Calculated properties

Cu5Sn (Cmmm), at 4 GPa
functional: PET-OMat-S (machine-learned potential)
atomic volume: 13.2 Å³ per atom